First-principles data

amorphous In-Zn-O with In:Zn = 1:3, O atom (bonded to 1 In and 3 Zn; 3.56 Å from the defect) at an O vacancy (charge +2; the missing O was bonded to 1 In and 4 Zn; nearest metals Zn at 2.0 Å, Zn at 2.1 Å, Zn at 2.3 Å, In at 2.4 Å and Zn at 3.0 Å); LAK on r²SCAN geometries (remark: such values missed their lab check; a learned potential made the glass; includes a lasting rearrangement of the glass); ¹⁷O QCC (C_Q) 2.74 MHz
amorphous In-Ga-Zn oxide (In:Ga:Zn = 10:1:1), O atom (bonded to 3 In at 2.07 to 2.15 Å), defect-free, quenched sample 6; LAK on r²SCAN geometries (remark: such values missed their lab check; a learned potential made the glass); ¹⁷O QCC (C_Q) 2.61 MHz
amorphous In-Zn oxide (In:Zn = 5:1), O atom (bonded to 4 In; 2.55 Å from the defect) at interstitial H (charge -1; as H on metal; nearest metals In at 1.8 Å, In at 2.1 Å, In at 2.8 Å, In at 3.1 Å and In at 3.2 Å); LAK on r²SCAN geometries (remark: such values missed their lab check; a learned potential made the glass; usually not the lowest form at this charge); ¹⁷O QCC (C_Q) -2.09 MHz
amorphous Ga-Zn-O with Ga:Zn = 2:1, O atom (bonded to 3 Ga and 1 Zn; to 3 Ga without the defect; 2.80 Å from the defect) at an O vacancy (charge +2; the missing O was bonded to 2 Ga and 1 Zn; nearest metals Ga at 1.9 Å, Ga at 2.0 Å, Zn at 2.0 Å, Zn at 3.2 Å and Ga at 3.3 Å); r2SCAN meta-GGA (remark: such values missed their lab check; a learned potential made the glass; includes a lasting rearrangement of the glass; the sign means little, as η is near 1); ¹⁷O QCC (C_Q) -2.73 MHz; η (EFG) 0.99
amorphous In-Zn-O with In:Zn = 2:1, O atom (bonded to 3 In and 1 Zn at 2.16 to 2.32 Å), defect-free, quenched sample 6; LAK on r²SCAN geometries (remark: such values missed their lab check; a learned potential made the glass); ¹⁷O QCC (C_Q) -2.70 MHz
amorphous In-Ga oxide (In:Ga = 2:1), O atom (bonded to 3 In at 2.05 to 2.18 Å), defect-free, quenched sample 6; LAK on r²SCAN geometries (remark: such values missed their lab check; a learned potential made the glass); ¹⁷O QCC (C_Q) 4.85 MHz
amorphous In-Ga-Zn oxide (In:Ga:Zn = 1:4:1), O atom (bonded to 1 In, 2 Ga and 1 Zn; to 1 In, 1 Ga and 1 Zn without the defect; 2.41 Å from the defect) at interstitial H (charge -1; as H on metal; nearest metals Zn at 1.7 Å, Zn at 1.7 Å, Ga at 2.6 Å, Ga at 3.1 Å and In at 3.3 Å); r2SCAN meta-GGA (remark: such values missed their lab check; a learned potential made the glass; usually not the lowest form at this charge); ¹⁷O QCC (C_Q) 4.75 MHz; η (EFG) 0.71
amorphous-phase Ga$_2$O$_3$, O atom (bonded to 3 Ga; 2.37 Å from the defect) at an O vacancy holding one H (charge -1; as H on metal; the missing O was bonded to 3 Ga; nearest metals Ga at 1.5 Å, Ga at 1.7 Å, Ga at 2.0 Å, Ga at 3.1 Å and Ga at 3.3 Å); HSE06 on r²SCAN geometries (remark: such values missed their lab check; a learned potential made the glass; metals trap two of the electrons); ¹⁷O QCC (C_Q) 5.92 MHz
amorphous In-Ga oxide (In:Ga = 1:5), O atom (bonded to 3 Ga at 1.81 to 2.11 Å), defect-free, quenched sample 6; r²SCAN with semicore states (remark: such values missed their lab check; a learned potential made the glass); ¹⁷O QCC (C_Q) 4.44 MHz
a-In–Ga–Zn–O with cation ratio In:Ga:Zn = 2:3:1, O atom (bonded to 2 In, 1 Ga and 1 Zn; 2.47 Å from the defect) at an O vacancy holding two H (charge +2; as one H on metal and a hydroxyl; the missing O was bonded to 1 In and 2 Ga; nearest metals Ga at 1.9 Å, In at 2.1 Å, Ga at 2.5 Å, In at 3.1 Å and Ga at 3.5 Å); r2SCAN meta-GGA (remark: such values missed their lab check; a learned potential made the glass; the sign means little, as η is near 1); ¹⁷O QCC (C_Q) 2.23 MHz; η (EFG) 0.96
amorphous In-Ga-O with In:Ga = 1:1, O atom (bonded to 2 In and 1 Ga at 1.85 to 2.10 Å), defect-free, quenched sample 7; LAK on r²SCAN geometries (remark: such values missed their lab check; a learned potential made the glass); ¹⁷O QCC (C_Q) 3.67 MHz
a-In–Ga–Zn–O with cation ratio In:Ga:Zn = 1:3:2, O atom (bonded to 1 In, 1 Ga and 1 Zn; 3.08 Å from the defect) at interstitial H (charge -1; as a hydroxyl; nearest metals Zn at 2.4 Å, Zn at 2.4 Å, Zn at 2.4 Å, Ga at 2.6 Å and In at 2.7 Å); HSE06 on r²SCAN geometries (remark: such values missed their lab check; a learned potential made the glass; metals trap two of the electrons, and in HSE06 such forms are almost never as stable as charge +1; includes a lasting rearrangement of the glass); ¹⁷O QCC (C_Q) 4.65 MHz